Task: estimate the DFT (r2SCAN) result for La₄ScZn [P4/mmm].
Answer: electrons per atom (filled shells, La 5d) 2.5, band centre from the Fermi level (filled shells, La 5d) -1.01 eV, electrons per atom (filled shells, La 4f) 0.1, band centre from the Fermi level (filled shells, La 4f) -0.66 eV, electrons per atom (filled shells, Sc 3d) 1.6 and band centre from the Fermi level (filled shells, Sc 3d) -0.70 eV

Q: What does DFT (r2SCAN) give for Mg₃PdIn₂ [Cmmm]?
A: The electrons per atom (filled shells, Pd 4d) is 9.6, the band centre from the Fermi level (filled shells, Pd 4d) is -3.29 eV, the electrons per atom (filled shells, In 5s) is 1.5, the band centre from the Fermi level (filled shells, In 5s) is -5.59 eV, the electrons per atom (filled shells, In 5p) is 2.9 and the band centre from the Fermi level (filled shells, In 5p) is -3.00 eV.